## Cu₂GaNi₃ (space group P3̄m1), point defect Ag_Cu, 1 in 12
PBEsol results
density of electronic states g(E) within roughly 0.4 eV on either side of the Fermi level: 0.520 states/eV per atom

## La₃PtTe₂, (100)-oriented slab, about 9 Å thick (on the ordered crystal's own axes), with S for the outermost Te
HSE06 results
calculated band gap Eg: 0.00 eV

## CaHPZn (space group Cmc2₁)
LDA results
calculated band gap Eg: 0.78 eV

## Cd₃Hg₂Se₆Zn (space group Pm), point defect Sb_Se (site 5 of 6), 1 in 12
HSE06 results
remark: doubtful: the run may have ended in a false, metastable or unconverged electronic or spin state
calculated largest spacing between adjacent energy levels near the Fermi level: 0.341 eV
calculated E_gap (HOMO-LUMO): 0.000 eV
total spin moment ms of the cell: 0.000 μ_B
maximum site-projected spin moment: 0.000 μ_B